Q: What does r2SCAN give for CaAgZn3 (space group #107)?
A: The imaginary part of the dielectric constant due to interband transitions at 3 eV is 2.9 and the imaginary part of the dielectric constant due to interband transitions at 5 eV is 4.1.

Task: estimate the r2SCAN result for La2PtCu5 (space group #63).
Answer: La 5d projected DOS at the Fermi level (states/eV per La atom) 0.87, La 4f projected DOS at the Fermi level (states/eV per La atom) 0.10, Pt 5d projected DOS at the Fermi level (states/eV per Pt atom) 0.16 and Cu 3d projected DOS at the Fermi level (states/eV per Cu atom) 0.080